Compound, Symmetry, System, Method, Remark, Result
Al2Ga3InN6, P3m1, "neutral point defect V(Ga) (site 3 of 3), 36-atom cell", DFT (LDA), "doubtful: the moment doesn't fit the electron count, so bands are partly filled on this k-mesh", total magnetic moment per cell 2.839 μB; maximum atom-resolved spin moment 0.254 μB
PbHgBa, C2/m, "point defect Sr(Ba), 25% Sr", SCAN, -, density of states N(E) averaged over approximately EF ± 0.4 eV 0.272 states/eV per atom